DFT results

Zr2CrN (R-3m) | r²SCAN+rVV10 | volume: 16.6 Å³ per atom